{"formula": "C8H8ClNO6", "sg": "P-1", "xc": "r2SCAN+rVV10 shifted to the HSE06 gap", "refractive index at 589 nm (at 36° from c)": 1.53, "refractive index at 589 nm (at 40° from b)": 1.82, "refractive index at 589 nm (at 59° from c)": 2.09}
{"formula": "monoclinic LaSc3(BO3)4", "sg": "C2/c, No. 15", "observed": "LaSc3(BO3)4 (phase not stated): refractive index 1.8272 (single crystal, at 1000 nm, along y)", "xc": "r2SCAN shifted to the HSE06 gap", "refractive index at 589 nm (at 31° from c)": 1.77, "refractive index at 589 nm (along b)": 1.84, "refractive index at 589 nm (at 46° from a)": 1.84}
{"formula": "α-La2S3", "observed": "La2S3 (γ, Th3P4-defect structure, I-43d): refractive index 2.8 (at 550 nm)", "xc": "r2SCAN+rVV10 shifted to the HSE06 gap", "refractive index at 589 nm (along a)": 2.87, "refractive index at 589 nm (along b)": 2.84, "refractive index at 589 nm (along c)": 2.89}
{"formula": "calcium hafnium chloride CaHfCl6", "sg": "P-31c, No. 163", "xc": "r2SCAN+rVV10 shifted to the HSE06 gap", "refractive index at 589 nm (across c)": 1.81, "refractive index at 589 nm (along c)": 1.79}
{"formula": "C8H16Cl5NbO2", "sg": "P-1, No. 2", "xc": "r2SCAN+rVV10 shifted to the HSE06 gap", "refractive index at 589 nm (at 51° from b)": 1.80, "refractive index at 589 nm (at 38° from a)": 1.85, "refractive index at 589 nm (at 14° from c)": 1.98}
{"formula": "CaYAgTe2S", "sg": "Cmcm, No. 63", "xc": "r2SCAN+rVV10 shifted to the HSE06 gap", "refractive index at 589 nm (along a)": 3.46, "refractive index at 589 nm (along b)": 3.53, "refractive index at 589 nm (along c)": 3.08}
{"formula": "NH4La(SO4)2", "sg": "P21/m, No. 11", "observed": "NH4La(SO4)2 (phase not stated): refractive index 1.655 (least principal value)", "xc": "r2SCAN shifted to the HSE06 gap", "refractive index at 589 nm (at 14° from a)": 1.61, "refractive index at 589 nm (along b)": 1.61, "refractive index at 589 nm (at 22° from c)": 1.62}
{"formula": "lead gold fluoride PbAuF5", "sg": "C2/c, No. 15", "xc": "r2SCAN+rVV10 shifted to the HSE06 gap", "refractive index at 589 nm (at 27° from c)": 1.68, "refractive index at 589 nm (along b)": 1.89, "refractive index at 589 nm (at 37° from a)": 1.95}
{"formula": "C13H10F3N3O2", "sg": "P-1, No. 2", "xc": "r2SCAN+rVV10 shifted to the HSE06 gap", "refractive index at 589 nm (at 50° from a)": 1.49, "refractive index at 589 nm (at 26° from b)": 1.91, "refractive index at 589 nm (at 41° from a)": 2.37}
{"formula": "C6H6ClNO2", "sg": "P21/m, No. 11", "xc": "r2SCAN+rVV10 shifted to the HSE06 gap", "refractive index at 589 nm (along b)": 1.51, "refractive index at 589 nm (at 22° from a)": 1.84, "refractive index at 589 nm (at 12° from c)": 1.92}
{"formula": "K2Ga2As2O7", "sg": "Imm2, No. 44", "xc": "r2SCAN shifted to the HSE06 gap", "refractive index at 589 nm (along a)": 1.72, "refractive index at 589 nm (along b)": 1.67, "refractive index at 589 nm (along c)": 1.72}
{"formula": "silver vanadium sulfide AgVS2", "sg": "C2/m, No. 12", "xc": "r2SCAN shifted to the HSE06 gap", "refractive index at 589 nm (along b)": 3.48, "refractive index at 589 nm (along a)": 3.64, "refractive index at 589 nm (perpendicular to the ab plane)": 4.56}
{"formula": "C8H10Cl2O4Pb2", "sg": "P21/c", "xc": "r2SCAN+rVV10 shifted to the HSE06 gap", "refractive index at 589 nm (at 48° from a)": 1.87, "refractive index at 589 nm (along b)": 1.90, "refractive index at 589 nm (at 42° from c)": 1.95}
{"formula": "potassium sodium zinc germanide K3NaZn2Ge2", "sg": "Pm, No. 6", "xc": "r2SCAN shifted to the HSE06 gap", "refractive index at 589 nm (at 35° from a)": 3.65, "refractive index at 589 nm (along b)": 5.01, "refractive index at 589 nm (at 50° from c)": 4.93}
{"formula": "TlCrGeSe3", "sg": "P21/m", "xc": "r2SCAN+rVV10 shifted to the HSE06 gap", "refractive index at 589 nm (at 34° from c)": 3.60, "refractive index at 589 nm (at 52° from a)": 3.78, "refractive index at 589 nm (along b)": 4.64}
{"formula": "Ba3GeAs4", "sg": "Pnma, No. 62", "xc": "r2SCAN+rVV10 shifted to the HSE06 gap", "refractive index at 589 nm (along a)": 4.30, "refractive index at 589 nm (along b)": 2.69, "refractive index at 589 nm (along c)": 3.25}
{"formula": "Ba4NiRe2O12", "sg": "R-3m", "xc": "r2SCAN+U shifted to the HSE06 gap", "refractive index at 589 nm (across c)": 2.41, "refractive index at 589 nm (along c)": 2.38}
{"formula": "PbBAsO5", "sg": "P31", "xc": "r2SCAN shifted to the HSE06 gap", "refractive index at 589 nm (across c)": 1.92, "refractive index at 589 nm (along c)": 1.96}
{"formula": "Al2AsS4", "sg": "P4/nnc, No. 126", "xc": "r2SCAN shifted to the HSE06 gap", "refractive index at 589 nm (across c)": 2.98, "refractive index at 589 nm (along c)": 2.50}
{"formula": "RbPTeO5", "sg": "P-1", "xc": "r2SCAN shifted to the HSE06 gap", "refractive index at 589 nm (at 22° from c)": 1.67, "refractive index at 589 nm (nearly perpendicular to the bc plane)": 1.80, "refractive index at 589 nm (at 48° from b)": 1.83}
{"formula": "C9H8MgN2O6", "sg": "Cc, No. 9", "xc": "r2SCAN+rVV10 shifted to the HSE06 gap", "refractive index at 589 nm (at 13° from c)": 1.58, "refractive index at 589 nm (at 21° from a)": 1.85, "refractive index at 589 nm (along b)": 1.95}
{"formula": "C2H6N6O2", "sg": "Cc", "xc": "r2SCAN+rVV10 shifted to the HSE06 gap", "refractive index at 589 nm (at 31° from a)": 1.48, "refractive index at 589 nm (along b)": 1.94, "refractive index at 589 nm (at 34° from c)": 2.05}
{"formula": "sodium erbium bismuth sulfide Na4Er3BiS8", "sg": "R-3m, No. 166", "xc": "r2SCAN shifted to the HSE06 gap", "refractive index at 589 nm (across c)": 2.55, "refractive index at 589 nm (along c)": 2.36}
{"formula": "FeGaTeO6", "sg": "P-31c", "xc": "r2SCAN+U shifted to the HSE06 gap", "refractive index at 589 nm (across c)": 2.15, "refractive index at 589 nm (along c)": 2.14}
{"formula": "NH4ZnBr3", "sg": "P1, No. 1", "xc": "r2SCAN+rVV10 shifted to the HSE06 gap", "refractive index at 589 nm (at 30° from a)": 1.74, "refractive index at 589 nm (at 12° from b)": 1.75, "refractive index at 589 nm (at 16° from c)": 1.76}
{"formula": "Cs4TeSe", "sg": "P4/mmm, No. 123", "xc": "r2SCAN+rVV10 shifted to the HSE06 gap", "refractive index at 589 nm (across c)": 2.01, "refractive index at 589 nm (along c)": 2.02}
{"formula": "CrTi3Sn2(PO4)6", "sg": "R3, No. 146", "xc": "r2SCAN+U shifted to the HSE06 gap", "refractive index at 589 nm (across c)": 1.90, "refractive index at 589 nm (along c)": 1.78}
{"formula": "cesium lithium rhodium chloride Cs2LiRhCl6", "sg": "P-3m1, No. 164", "xc": "r2SCAN+rVV10 shifted to the HSE06 gap", "refractive index at 589 nm (across c)": 1.88, "refractive index at 589 nm (along c)": 1.89}
{"formula": "CrVSe4", "sg": "P-6m2", "xc": "r2SCAN+rVV10 shifted to the HSE06 gap", "refractive index at 589 nm (across c)": 3.92, "refractive index at 589 nm (along c)": 3.57}
{"formula": "C30H48O2", "sg": "P-1, No. 2", "xc": "r2SCAN+rVV10 shifted to the HSE06 gap", "refractive index at 589 nm (at 48° from c)": 1.60, "refractive index at 589 nm (at 44° from a)": 1.79, "refractive index at 589 nm (at 36° from b)": 1.83}
{"formula": "lanthanum yttrium copper oxide La3YCu2O8", "sg": "P4mm, No. 99", "xc": "r2SCAN shifted to the HSE06 gap", "refractive index at 589 nm (across c)": 2.64, "refractive index at 589 nm (along c)": 2.00}
{"formula": "Rb3U2NpO9", "sg": "P-3m1", "xc": "r2SCAN shifted to the HSE06 gap", "refractive index at 589 nm (across c)": 2.05, "refractive index at 589 nm (along c)": 2.04}